When a (001) slab of tetragonal barium gold oxide (Ba$_2$AuO$_4$) (I4/mmm) (d$_{slab}$ = 12.9 Å) is calculated with HSE12s, the calculated band gap E$_g$ is 0.0 eV.
When triclinic In-Sn-Bi compound In$_3$SnBi (P$\bar{1}$) is calculated with r²SCAN, the length of lattice vector a is 4.865 angstrom, the cell parameter along the b axis is 5.012 angstrom and the c lattice constant is 12.06 angstrom.
We ran r²SCAN on Ge substituting for Cu in infinite-layer SrCuO2 (P4/mmm) (1 in 8) and found that its length of lattice vector a is 3.943 angstrom, its c lattice constant is 3.424 angstrom, its mean dopant–neighbour distance over the 4 closest atoms is 1.848 angstrom and its relative change in volume per atom is 1.233 %.
When monoclinic FrAgSnCl$_4$F$_2$ (C2) is calculated with HSE06, the m$_e$* is 0.66 m₀.
When the He$_\text{i}^{0}$ defect in tetragonal La-Sn-Bi compound LaSnBi$_2$ (P4/mmm) (32-atom supercell, elemental reference states) is calculated with r2SCAN+SOC, the E$_{form}$ is 1.3 eV.
We ran r²SCAN on orthorhombic Mn-Cr-Ga compound Mn$_3$CrGa$_2$ (Amm2) and found that its density of states within about 0.4 eV of the Fermi energy is 0.833 states/eV per atom and its mixing enthalpy with respect to I4/mmm Mn$_2$Ga and I4/mmm Cr$_2$Ga is -14.65 meV/atom.
We ran r²SCAN on a (10$\bar{1}$0) slab of hexagonal cobalt aluminum germanide (CoAl$_6$Ge$_2$) (P$\bar{6}$2m) (d$_{slab}$ = 17.2 Å) and found that its density of states within about 0.2 eV of the Fermi energy is 0.264 states/eV per atom.
We ran HISS on the (100) surface of Sr2PtZn (P21/m) (17.3 Å film) and found that its vacuum work function is 3.0 eV.
We ran LDA on orthorhombic Au-Ag compound Au$_2$Ag$_3$ (Immm) and found that its calculated band gap E$_g$ is 0.0 eV.
We ran r²SCAN on the Mn$_\text{Ga}$ defect in tetragonal gallium nitride (GaN) (P4$_2$/mnm) (1 in every 16 substituted) and found that its total magnetic moment per cell is 4 μB and its maximum atom-resolved spin moment is 3.361 μB.
We ran PET-OMAD-S+D3(BJ) (machine-learned potential) on the Na$_\text{Cu}$ defect in cuprite Cu$_2$O (1 in every 16 substituted) and found that its ΔE$_{sub}$ is -1.5 eV.
When the (11-20) surface of CaGeSeO6 (P312) (9.8 Å film) is calculated with PBEsol, the electron affinity is 5.2 eV.
We ran rev-vdW-DF2 on the (100) surface of TaWMo (Fmm2) (4.8 Å film) and found that its density of states within about 0.2 eV of the Fermi energy is 1.388 states/eV per atom.
We ran SCAN+rVV10 on a film with its surfaces parallel to the (001) planes of Mg-Pd-Ga compound Mg$_2$Pd$_2$Ga$_3$ (~12 Å thick, indexed on the ordered crystal's axes) and found that its density of states within about 0.2 eV of the Fermi energy is 0.328 states/eV per atom.
We ran HSEsol on the (010) surface of BaScAuTe3 (P21/m) (13.0 Å film) and found that its calculated smallest direct gap is 1.638 eV.
We ran HSE06 on the Al$_\text{Zn}$ defect (next to 4 Au and 4 Rh) in orthorhombic Rh-Au-Zn compound Rh$_3$AuZn$_4$ (Pmmm) (1 in every 16 substituted) and found that its ΔE$_{sub}$ is -1.3 eV.